First-principles data

r²SCAN predicts that amorphous HfO2 with a Pb3Tc metal gate (remark: a learned potential made the glass) has a work function of the separated electrode of 3.91 eV and an unrelaxed work of separation of 0.263 J m-2.
r²SCAN predicts that amorphous HfO2 with a Cd metal gate (remark: a learned potential made the glass) has a work function of the separated electrode of 3.85 eV and an unrelaxed work of separation of 0.511 J m-2.
r²SCAN gives amorphous Al2O3 with a Pt3Fe metal gate (remark: a learned potential made the glass) a work function of the separated electrode of 5.21 eV and an unrelaxed work of separation of 1.42 J m-2.
r²SCAN gives amorphous Al2O3 with an Ir3Si metal gate (remark: a learned potential made the glass) a work function of the separated electrode of 5.01 eV and an unrelaxed work of separation of 1.43 J m-2.
r²SCAN gives amorphous HfO2 with a Ta3Hf metal gate (remark: a learned potential made the glass) a work function of the separated electrode of 3.66 eV and an unrelaxed work of separation of 3.32 J m-2.
r²SCAN predicts that amorphous HfO2 with a Ba3Ti metal gate (remark: a learned potential made the glass) has a work function of the separated electrode of 2.40 eV.
r²SCAN predicts that amorphous Al2O3 with a Hf3Ni metal gate (remark: a learned potential made the glass) has a work function of the separated electrode of 3.49 eV and an unrelaxed work of separation of 3.64 J m-2.
r²SCAN gives Nb3Pb on amorphous HfSiO4 (remark: a learned potential made the glass) a work function of the separated electrode of 4.25 eV and an unrelaxed work of separation of 0.702 J m-2.